Calculations on Sc2N(001) (I4_1/amd) (11.8-Å-thick slab) with r²SCAN+rVV10 yield a vacuum work function of 2.89 eV.
With PBEsol, we obtain for La3RuSn(010) (P2_1/m) (7.2-Å-thick slab) a vacuum work function of 2.32 eV.
Calculations on the (110) surface of Ta3NbMo2 (P4/mmm) (6.8 Å film) with PBEsol yield a vacuum work function of 4.71 eV.
Calculations on Pd6AuZn2(001) (Fmmm) (12.0-Å-thick slab) with r²SCAN+SOC yield a vacuum work function of 4.91 eV.
Calculations on TiAg2Cu3Al4(010) (Cm) (6.2-Å-thick slab) with r2SCAN yield a vacuum work function of 4.27 eV.
With PBEsol, we obtain for CeAgAs2(100) (P4/nmm) (6.1-Å-thick slab) a vacuum work function of 3.94 eV.
With HSE06, we obtain for CrMo3C2N2(11-20) (P3m1) (4.2-Å-thick slab) a vacuum work function of 4.19 eV.
With PBEsol, we obtain for PtCu2(001) (I4_1/amd) (16.7-Å-thick slab) a vacuum work function of 5.37 eV.
With PBEsol, we obtain for Sc2V3O8(100) (C2/m) (9.9-Å-thick slab) a vacuum work function of 1.77 eV.
Calculations on Nb3W3Mo2(100) (Immm) (9.0-Å-thick slab) with r2SCAN yield a vacuum work function of 4.57 eV.
With r2SCAN, we obtain for a film, in (100) orientation, of TlCu3Se2 (thickness of about 14 Å, with substitution of the outermost Se by Te) a vacuum work function of 3.79 eV.
With PBEsol, we obtain for Ti2Zn5Si(100) (Pbam) (10.9-Å-thick slab) a vacuum work function of 3.58 eV.